Calculated properties

compound & symmetry & case & theory & remark & result \\
\hline
MnFe$_3$Si$_4$ & R3, no. 146 & +1.6% biaxial (0001) strain at constant perpendicular cell length & DFT-PBEsol & doubtful: the smearing may have much effect on the result & largest spin moment on one atom 0.585 μB \\
PbMn$_2$Cl$_6$ & P$\bar{3}$1m, no. 162 & uniaxial strain ∥ [0001]: -1% & DFT (LDA) & - & largest spin moment on one atom 4.256 μB; magnetocrystalline anisotropy (positive for an easy axis) -0.047 meV/atom; magnetocrystalline anisotropy per volume (positive for an easy axis) -0.304 MJ/m³; orbital moment of the most magnetic element 0.009 μB \\
RbCrSnSe$_4$ & P1, no. 1 & P1 ordering, 56% unlike pairs & PBE0 & - & largest spin moment on one atom 3.158 μB \\
SrCu$_3$O$_4$ & Cmmm, no. 65 & - & r2SCAN-L & - & largest spin moment on one atom 0.482 μB \\
VB$_2$F$_8$ & C2/m, no. 12 & - & HSE06+D3(BJ) & - & largest spin moment on one atom 2.738 μB \\
BaCrF$_6$ & Fm$\bar{3}$m, no. 225 & spiral order, spins rotating in 120° steps & DFT-HSE06 & doubtful: the cells may be in different spin or electronic states, so their differences needn't come from the stated change & largest spin moment on one atom 1.635 μB \\
cubic perovskite CaVO$_3$ & - & at the lattice parameters of SrVO$_3$ & SCAN & doubtful & largest spin moment on one atom 1.009 μB \\
VPt$_2$S$_6$ & R$\bar{3}$, no. 148 & AFM, alternating (0001) planes & DFT-HSE06 & doubtful: the run may have ended in a false, metastable or unconverged electronic or spin state & largest spin moment on one atom 1.708 μB \\
Ba$_6$Ni$_5$O$_{15}$ & R32, no. 155 & under an applied pressure of 9 GPa & DFT-PBEsol & - & largest spin moment on one atom 1.459 μB \\
BaFeSeO6 & P312 & - & DFT (LDA) & - & largest spin moment on one atom 1.655 μB \\
Na$_2$OsCl$_6$ & R$\bar{3}$, no. 148 & under biaxial strain of -1.5% in the (0001) plane & r2SCAN+rVV10 & - & largest spin moment on one atom 1.337 μB; energy relative to the unstrained cell 1.573 meV/atom; mean in-plane stress, positive in tension -0.744 GPa \\
Li$_4$FeP$_2$ & Immm, no. 71 & - & DFT-PBEsol & doubtful & largest spin moment on one atom 2.655 μB; magnetocrystalline anisotropy (positive for an easy axis) 0.141 meV/atom \\
NbVO$_4$ & Pmc2$_1$, no. 26 & - & r2SCAN-L & - & largest spin moment on one atom 1.740 μB \\
HfCrRuAl & F-43m & spins up-up-down-down & SCAN+rVV10 & - & largest spin moment on one atom 2.840 μB; energy relative to the parallel start 213.3 meV per Cr atom \\
uranium nitride chloride (UNCl) & P4/nmm, no. 129 & - & DFT-HSE06 & - & largest spin moment on one atom 1.940 μB \\
Sr3Cr2O8 & R-3m & - & DFT-HSE06 & - & largest spin moment on one atom 1.130 μB \\
RbCrSe2 & C2/c & - & TASK & - & largest spin moment on one atom 3.079 μB \\
GdAgOSe & P4/nmm & - & DFT-PBEsol & - & largest spin moment on one atom 6.770 μB \\
Sc3TiO & Pm-3m & on the lattice of Sc3SnO & DFT-PBEsol & doubtful: differences from other cells or methods may come from unequal k-meshes, smearings or other settings & largest spin moment on one atom 1.033 μB \\
copper(II) tantalate (CuTa$_2$O$_6$) & P$\bar{4}$2$_1$m, no. 113 & - & DFT-PBEsol & - & largest spin moment on one atom 0.626 μB; energy relative to the P42/mnm order 8.599 meV/atom \\
CsRbMgCrH$_6$ & P3m1, no. 156 & AFM, alternating (10$\bar{1}$1) planes & DFT-HSE06 & - & largest spin moment on one atom 1.993 μB \\
Ce2S2Te & P-3m1 & on the lattice of Lu2S2Te & DFT-r2SCAN & - & largest spin moment on one atom 0.933 μB \\
Pr$_2$Zr$_2$O$_5$S$_2$ & I4/mmm, no. 139 & under an applied pressure of 2.5 GPa & TASK & - & largest spin moment on one atom 1.856 μB \\
MnGe$_2$SSe$_2$ & Imm2, no. 44 & - & DFT-HSE06 & - & largest spin moment on one atom 4.510 μB \\
neptunium trichloride (NpCl$_3$) & P6$_3$/m, no. 176 & uniaxial strain ∥ [0001]: +1% & AM05+U & - & largest spin moment on one atom 4.043 μB; energy relative to the unstrained cell 0.344 meV/atom; uniaxial stress, positive in tension 0.454 GPa \\
RuAuF6 & P-31c & - & DFT-HSE06 & - & largest spin moment on one atom 1.845 μB \\
Cs$_2$LiFeCl$_6$ & Fm$\bar{3}$m, no. 225 & - & DD-RSH-CAM & not the ground state & largest spin moment on one atom 4.383 μB \\
Sr$_2$RuFeO$_6$ & C2/m, no. 12 & uniaxial strain ∥ [100]: -1% & DFT-HSE06 & doubtful: two programs disagree under PBEsol & largest spin moment on one atom 4.136 μB; energy relative to the unstrained cell 0.946 meV/atom \\
Cr2Br7Cl & Cm & - & DFT-PBEsol & - & largest spin moment on one atom 3.109 μB \\
NaRuBiSbO$_6$ & R3, no. 146 & under biaxial strain of +2.4% in the (0001) plane & DFT-HSE06 & - & largest spin moment on one atom 0.861 μB \\
copper(II) hexafluorozirconate (CuZrF$_6$) & P$\bar{1}$, no. 2 & - & DFT-PBEsol & - & largest spin moment on one atom 0.777 μB \\
Mg$_2$Pt$_9$Ir & P4/mmm, no. 123 & - & r2SCAN+rVV10 & doubtful & largest spin moment on one atom 0.896 μB \\